Simulation summary

Within r²SCAN on HSE06 geometries, Al<sub>Mg</sub>–Ti<sub>Mg</sub> in MgO (charge 0, spin 3/2, about C2v symmetry, nucleus: Mg with 6 O at 2.09 to 2.33 Å, 2.95 Å from the atom with the most spin, mean of 2 alike) (remark: the isotropic part lacks core polarization) is found to have a ²⁵Mg Fermi contact term a<sub>iso</sub> of -2.40 MHz and an axial component b of the ²⁵Mg hyperfine tensor (A<sub>∥</sub> = A<sub>iso</sub> + 2b) of -0.26 MHz.